First-principles data

Formula  Space group  System  Method  Result
CuAl2-type FeGe2  -  -  SevenNet-0 (machine-learned potential)  lowest ω_opt(Γ) (< 0 if imaginary) -57.77 cm^-1
ordered Cd0.5Hg0.5S  #115  -  r2SCAN  lowest ω_opt(Γ) (< 0 if imaginary) 21.01 cm^-1
chalcopyrite CdGeAs2  -  +2.4% shear strain between [001] and [110]  r2SCAN  lowest ω_opt(Γ) (< 0 if imaginary) 46.60 cm^-1
ordered Hg0.2Zn0.8Se0.6Te0.4  #160  -  Stillinger-Weber (force field)  lowest ω_opt(Γ) (< 0 if imaginary) 30.71 cm^-1
ScRbS2  #194  -  r2SCAN  lowest ω_opt(Γ) (< 0 if imaginary) 59.17 cm^-1; average high-frequency dielectric constant 5.110; mean long-wavelength refractive index 2.260; refractive index difference ne − no -0.300
ZnRhIrTa  #119  -  HSE06  lowest ω_opt(Γ) (< 0 if imaginary) 135.0 cm^-1
beta-MoB  -  +0.8% biaxial strain in the (001) plane  r2SCAN  lowest ω_opt(Γ) (< 0 if imaginary) 189.4 cm^-1
ZrInAl2  P4/mmm  -  PET-OMAD-S (machine-learned potential)  lowest ω_opt(Γ) (< 0 if imaginary) 126.3 cm^-1